Computed values

crystal	symmetry	theory	result	experimental value
O12 Pb1 Pu3 Tl2	C2	r2SCAN shifted to the HSE06 gap	n(589 nm) at 24° from c 2.44; n (E ∥ b, λ = 589 nm) 2.50; refractive index at 589 nm for light polarized at 51° to a 2.60	-
Bi2 N2 Se3	P1̄	r2SCAN shifted to the HSE06 gap + SOC	refractive index at 589 nm for light polarized at 39° to a 3.14; principal refractive index at 589 nm (25° from b) 3.26; n(589 nm) at 35° from c 3.07	-
P1 Rb1 Se3	P3₁21	r2SCAN+rVV10 shifted to the HSE06 gap	ordinary refractive index at 589 nm 2.65; refractive index n in the crystallographic c direction at λ = 589 nm 2.61	-
yttrium digermanate (Y₂Ge₂O₇)	C2/m	r2SCAN shifted to the HSE06 gap	n(589 nm) at 6° from c 1.76; n (E ∥ b, λ = 589 nm) 1.79; 589 nm index of refraction with vibration direction approximately normal to (100) 1.79	Y2Ge2O7 (P41212): refractive index = 1.84